Compound  Space group  Case  Theory  Remark  Result
ordered Hf0.5Zr0.5O2  Pc, #7  pair made of substitutional Ga on the Hf site and substitutional Sr on the Hf site, polar orthorhombic phase, Hf and Zr in alternate (001) planes, charge -3, atom: Sr with 8 O at 2.34 to 3.10 Å, part of the defect  HSE06 ΔSCF on r2SCAN geometries  such values missed their lab check, which had only other elements  Sr 3d core-level shift with respect to Sr_Hf in the -2 charge state 0.17 eV
A-type lanthanum(III) oxide  -  pair made of substitutional Si on the La site and substitutional Sr on the La site, charge -2, atom: Sr with 7 O at 2.44 to 3.03 Å, part of the defect  r2SCAN ΔSCF  such values missed their lab check, which had only other elements  Sr 3d core-level shift with respect to Sr_La in the -1 charge state 0.30 eV; initial-state contribution to the Sr 3d core-level shift relative to substitutional Sr on the La site in charge state -1 0.28 eV; final-state contribution to the Sr 3d core-level shift relative to Sr on the La site in charge state -1 0.02 eV